First-principles data

| compound | symmetry | theory | remark | result |
|---|---|---|---|---|
| PbZn3Te2Se2 | Cmm2 | PBEsol | - | hole effective mass (harmonic mean over directions) 0.630 m₀; Voigt–Reuss–Hill shear modulus 15.12 GPa; Hill Young's modulus EH 40.27 GPa; maximum zone-centre vibrational frequency of the computational cell 210.6 1/cm; ν (Hill average) 0.331; longitudinal acoustic velocity (polycrystalline average) 3.106 km/s |
| Sr6SeTe5 | C2/m | r²SCAN | - | hole effective mass (harmonic mean over directions) 0.401 m₀ |
| Ruddlesden–Popper Cs3Cd2Cl7 | - | r²SCAN | doubtful | hole effective mass (harmonic mean over directions) 1.119 m₀ |
| Sr2MnHgO2Se2 | Cm | r2SCAN+rVV10 | doubtful | hole effective mass (harmonic mean over directions) 3.534 m₀ |
| SrCuCl4 (strontium copper chloride) | I4/mcm | r²SCAN | not the ground state; doubtful | hole effective mass (harmonic mean over directions) 1.035 m₀ |
| Pb2MgS3 (lead magnesium sulfide) | P-3m1 | TASK | - | hole effective mass (harmonic mean over directions) 0.268 m₀ |
| CsRbS (cesium rubidium sulfide) | P42/mmc | PBEsol | - | hole effective mass (harmonic mean over directions) 1.885 m₀; Voigt–Reuss–Hill shear modulus 6.46 GPa; Hill Young's modulus EH 17.14 GPa; elastic stiffness c11 25.14 GPa; elastic stiffness c12 14.14 GPa |
| RbLaSTe | R3m | r²SCAN | - | hole effective mass (harmonic mean over directions) 0.667 m₀ |
| CdB2O4 | Cccm | SCAN+rVV10 | doubtful | hole effective mass (harmonic mean over directions) 1.692 m₀ |
| LiSb3O4Br2 | Amm2 | r2SCAN+D4 | - | hole effective mass (harmonic mean over directions) 0.893 m₀ |
| barium metaphosphate | P-31m | SCAN+rVV10 | doubtful | hole effective mass (harmonic mean over directions) 8.837 m₀ |
| Rb2Na2HfTe4 (rubidium sodium hafnium telluride) | C222 | r²SCAN | - | hole effective mass (harmonic mean over directions) 0.944 m₀ |